We ran r²SCAN on the (10-10) Be11GeSe12 surface (P-31m, no. 162) (remark: perhaps lowered by a distortion) and found that its surface energy is 0.1 J/m2. When the (1 0 1) Cs2Cd6S7 surface (P-42_1m, no. 113) is calculated with r2SCAN+rVV10, the surface energy is 0.6 J/m2. We ran r2SCAN+rVV10 on the (01-11) surface of Tl2Te (P-3m1) (remark: perhaps lowered by a distortion) and found that its surface energy is 0.3 J/m2. When the (01-12) MgHfO3 surface (R3c, no. 161) is calculated with r²SCAN (remark: may be polar), the surface energy is 1.9 J/m2. When the (102) surface of YIrZn (Pnma) is calculated with r²SCAN, the surface energy is 1.4 J/m2. We ran r²SCAN on the (1 0 0) Ba31CaTi7SiN32 surface (P1, no. 1) (remark: may be polar) and found that its surface energy is 0.6 J/m2. We ran r2SCAN+rVV10 on the (0 1 0) PmCdF5 surface (P-1, no. 2) and found that its surface energy is 0.9 J/m2. When the (3 1 0) KSrBiMoO6 surface (Pna2_1, no. 33) is calculated with r²SCAN, the surface energy is 0.4 J/m2. When the (101) surface of Sr3As4 (Fdd2) is calculated with r2SCAN+rVV10, the surface energy is 0.7 J/m2. We ran r2SCAN+rVV10 on the (1 0 0) KLi2VTe4 surface (I-42m, no. 121) and found that its surface energy is 0.2 J/m2. When the (1 0 -1) Ga16AlSn7O39F surface (Pm, no. 6) is calculated with r²SCAN, the surface energy is 1.1 J/m2. When the (10-10) epsilon-Fe2N-type W2C surface is calculated with r²SCAN, the surface energy is 3.2 J/m2. When the (1 1 0) Rb3YF6 surface (Ia-3, no. 206) is calculated with r2SCAN+rVV10, the surface energy is 0.4 J/m2. We ran r²SCAN on the (311) surface of BaTa2O6 (Fm-3m) and found that its surface energy is 0.9 J/m2. We ran r²SCAN on the (210) surface of MgPd2Pb (Fm-3m) and found that its surface energy is 1.0 J/m2. When the (1 1 2) Pd4AgHg3 surface (P4/mmm, no. 123) is calculated with r²SCAN, the surface energy is 1.0 J/m2. We ran r2SCAN+rVV10 on the (0 0 1) BaMg2Bi2 surface (I4/mmm, no. 139) (remark: may be polar) and found that its surface energy is 1.0 J/m2. We ran r2SCAN+rVV10 on the (1 1 1) Bi2MgTe4 surface (Fd-3m, no. 227) and found that its surface energy is 0.4 J/m2. We ran r²SCAN on the (1 1 0) IrAl2 surface (Fm-3m, no. 225) and found that its surface energy is 1.6 J/m2. We ran r²SCAN on the (2 1 1) Zr2TiSi2 surface (P4/mbm, no. 127) and found that its surface energy is 2.0 J/m2. We ran GGA-PBEsol on the (1 1 2) ordered Sn0.5Si0.5O2 surface (Cmcm, no. 63) and found that its surface energy is 0.9 J/m2. We ran r2SCAN+rVV10 on the (1 0 0) ordered Cd0.75Zn0.25Te surface (Pmn2_1, no. 31) and found that its surface energy is 0.3 J/m2. When the (011) surface of TaIrB (Pnma) is calculated with r²SCAN, the surface energy is 2.7 J/m2. When the (1 1 0) Li2CuAl surface (F-43m, no. 216) is calculated with r²SCAN, the surface energy is 1.0 J/m2. When the (101) surface of Mg2AsCl (I-42d) is calculated with r2SCAN+rVV10, the surface energy is 0.4 J/m2. We ran r²SCAN on the (0001) NaTaSe2 surface (P6_3/mmc, no. 194) and found that its surface energy is 0.6 J/m2. We ran r²SCAN on the (0001) YAlGeTe surface (P-3m1, no. 164) and found that its surface energy is 0.0 J/m2. When the (0001) Ni3Ga2Te2 surface (R-3m, no. 166) (spin-unpolarized) is calculated with r²SCAN, the surface energy is 0.1 J/m2. We ran r2SCAN+rVV10 on the (1 1 -1) Na2HgSe2 surface (C2/m, no. 12) and found that its surface energy is 0.3 J/m2. We ran r²SCAN on the (1 0 2) BaLaPd4GeSi3 surface (P4/mmm, no. 123) and found that its surface energy is 1.0 J/m2. When the (1 0 0) arsenopyrite-type CoSb2 surface (spin-unpolarized) is calculated with r²SCAN, the surface energy is 0.9 J/m2. When the (10-10) NaLiTlMgSbSe4 surface (P6_3mc, no. 186) is calculated with r²SCAN, the surface energy is 0.4 J/m2.